Calculated properties

Q: What does HSE give for the V_Ga–F_N complex in GaN (charge +1, spin 1, about Cs symmetry, nucleus: Ga with 4 N at 1.92 to 1.95 Å, 1.92 Å from the atom with the most spin, mean of 2 alike) (remark: the ground state is unsure)?
A: The CQ(⁶⁹Ga) is -9.42 MHz, the asymmetry parameter η is 0.78, the net spin within the atom's Voronoi cell is -0.005 electrons, the site-projected net spin of s character (PAW sphere) is -0.006 electrons, the atomic p spin population ρp (PAW sphere) is -0.011 electrons and the atomic d spin population ρd (PAW sphere) is 0.009 electrons.